Simulation summary

crystal	symmetry	system	method	remark	E_form [eV]
Mo1 Ru2 Si3 Zr3	Cm, no. 8	neutral silicon on the ruthenium site, pure-element reservoirs, 27-atom supercell	r2SCAN	-	1.68
Al3 In4 P5 Sb2	Cm, no. 8	neutral indium monovacancy (site 3 of 4), pure-element reservoirs, 42-atom supercell	r2SCAN	-	2.59
As1 Ga5 In1 N5	Cm, no. 8	neutral nitrogen monovacancy (site 4 of 5), pure-element reservoirs, 36-atom supercell	SG4	doubtful: it includes the strain energy of another functional's geometry	1.27
La3InO3	C2/m	neutral La vacancy (site 1 of 3), 28-atom cell, from the pure elements	vdW-DF	doubtful: it includes the strain energy of another functional's geometry	3.01